Simulation summary

Q: What does DFT (PBEsol) give for a neutral N vacancy in Ti4AuSbN2 (P-6m2) (32-atom cell, from the pure elements)?
A: The defect formation energy is 4.12 eV.

Task: estimate the r2SCAN+SOC result for a neutral S vacancy in Y2SiS (I41/amd) (32-atom cell, from the pure elements) (remark: doubtful: it includes the strain energy of another functional's geometry).
Answer: defect formation energy 5.20 eV

Task: estimate the r2SCAN+SOC result for a neutral H(i) center in orthorhombic MoTa3Si2 (Fmm2, orthorhombic) (36-site supercell, all Δμ = 0 relative to the elemental phases) (remark: doubtful: it includes the strain energy of another functional's geometry).
Answer: defect formation energy -0.21 eV

Task: estimate the HSE06 hybrid DFT result for a neutral Cu(Se) center (site 1 of 3) in monoclinic Cu2ThBa2Se5 (C2/m, monoclinic) (30-site supercell, all Δμ = 0 relative to the elemental phases) (remark: doubtful: it includes the strain energy of another functional's geometry).
Answer: defect formation energy 4.28 eV

Q: What does AM05 give for a neutral Ru(Ir) center in rhombohedral Ir3RuO8 (R-3, rhombohedral) (24-site supercell, all Δμ = 0 relative to the elemental phases) (remark: doubtful: it includes the strain energy of another functional's geometry)?
A: The defect formation energy is -0.89 eV.

Task: estimate the DFT (PBEsol) result for a neutral Ge vacancy in Li2MgGeTe4 (I-4) (32-atom cell, from the pure elements).
Answer: defect formation energy 2.49 eV

Q: What does PET-OMat-S (machine-learned potential) give for a neutral v(Al) center (14-fold site) in orthorhombic Al8Cu4Yb (Immm, orthorhombic) (26-site supercell, all Δμ = 0 relative to the elemental phases)?
A: The defect formation energy is 0.87 eV.

Q: What does r2SCAN meta-GGA give for a neutral Zn(Te) center in hexagonal ZnY6Te2 (P-62m, hexagonal) (27-site supercell, all Δμ = 0 relative to the elemental phases)?
A: The defect formation energy is 2.78 eV.

Task: estimate the r2SCAN meta-GGA result for a neutral Pt(Ir) center in tetragonal PtIrYSi2 (P4/nmm, tetragonal) (40-site supercell, all Δμ = 0 relative to the elemental phases).
Answer: defect formation energy 0.19 eV

Task: estimate the MACE-MPA-0 (machine-learned potential) result for a neutral Ba(i) center in orthorhombic ordered Ba0.5Ca0.5Pd5 (Pmmm, orthorhombic) (24-site supercell, all Δμ = 0 relative to the elemental phases).
Answer: defect formation energy 1.67 eV

Task: estimate the AM05 result for a neutral Ge(Mo) center (site 2 of 3) in monoclinic Mo5Nb6Ge (C2/m, monoclinic) (24-site supercell, all Δμ = 0 relative to the elemental phases) (remark: doubtful: it includes the strain energy of another functional's geometry).
Answer: defect formation energy -0.21 eV

Q: What does HSE06 hybrid DFT give for a neutral v(Ni) center (next to 4 Fe, 4 Ni and 4 Pt) in tetragonal Ni3Pt3Fe2 (I4_122, tetragonal) (32-site supercell, all Δμ = 0 relative to the elemental phases) (remark: doubtful: it includes the strain energy of another functional's geometry)?
A: The defect formation energy is 1.53 eV.

Q: What does DFT (PBEsol) give for a neutral Pt-on-Zr antisite (4-fold site) in Zr6PtGe2 (P31m) (27-atom cell, from the pure elements)?
A: The defect formation energy is -0.41 eV.

Q: What does DFT (PBEsol) give for a neutral v(Ga) center in tetragonal Al2Ga2Yb (I4/mmm, tetragonal) (25-site supercell, all Δμ = 0 relative to the elemental phases)?
A: The defect formation energy is 0.58 eV.

Q: What does r2SCAN meta-GGA give for a neutral Pd-on-Y antisite in Y2Pd6B (Fm-3m) (36-atom cell, from the pure elements)?
A: The defect formation energy is 2.20 eV.

Task: estimate the r2SCAN meta-GGA result for a neutral v(Al) center in trigonal AlPtHf (P31m, trigonal) (27-site supercell, all Δμ = 0 relative to the elemental phases).
Answer: defect formation energy 2.50 eV